Simulation summary

When the reaction Al-O + HBr → Al-Br + H-O of one molecule with one Al-O bond in a-Al<sub>2</sub>O<sub>3</sub> (at one 1.79 Å bond picked as typical, with the attacked Al bonded to 4 O, and the leaving O to 3 Al at angles of 125° and 134° to the bond, in the product) is calculated with r²SCAN+rVV10 (remark: a learned potential made the glass; other bonds change too; the molecule falls apart with no barrier), the distance between the attacked Al and the leaving O is 2.50 Å, the Al(attacked)–Br(molecule) distance is 2.36 Å, the d(Br_molecule–H_transferred) is 2.49 Å and the interatomic distance between the departing O and the migrating H is 0.98 Å. We ran r²SCAN+rVV10 on the reaction Al-O + HF → Al-F + H-O of one molecule with one Al-O bond in a-Al<sub>2</sub>SiO<sub>5</sub> (at one 1.8 Å bond picked as typical, with the attacked Al bonded to 4 O, and the leaving O to 1 Si and 2 Al at angles of 92° and 138° to the bond, with the molecule beside it, before it reacts) (remark: a learned potential made the glass; other bonds change too) and found that its distance between the attacked Al and the leaving O is 1.83 Å, its Al(attacked)–F(molecule) distance is 2.33 Å, its d(F_molecule–H_transferred) is 1.03 Å and its interatomic distance between the departing O and the migrating H is 2.43 Å.